Calculated properties

ωB97M-V//r²SCAN+rVV10 with a CCSD(T) cluster correction gives the etch step (*O)3Si(CH3) + HF(g) → (*O)3SiF + CH4(g) (HF replacing CH3) on amorphous SiO2 with 4.1 Si-CH3 per nm² (at a site where one Si atom starts bonded to O at 1.62, O at 1.64, O at 1.67, C at 1.85 Å, 1.45 nm² cell) (remark: r2SCAN+rVV10 missed its lab check on barriers; may include the release of crowding strain; one patch of a glass that a learned potential made; one site of one small amorphous model) a reaction barrier with respect to the adsorbed reactant of 2.06 eV, an ETS − E_separated reactants of 1.67 eV and a reverse barrier from the adsorbed products of 3.56 eV.

optB88-vdW//r²SCAN+rVV10 predicts that the reaction O-H* + Hf(OtBu)4 → O-Hf(OtBu)3* + tBuOH (Hf(OtBu)4 = tetrakis(tert-butoxo)hafnium) at a full inhibitor layer of trimethoxy(propyl)silane (bound by Si(nPr)(OMe)3 + H* → SiC5H13O2* + CH4O; 2.5 per nm²) on OH-terminated amorphous HfO2 (6.7 OH nm⁻²) (1.19 nm² cell) (remark: not checked against measurements; crowded by its periodic images; from a constrained structure, not a true saddle; one patch of a glass that a learned potential made) has an energy barrier with respect to the adsorbed state of 4.62 eV.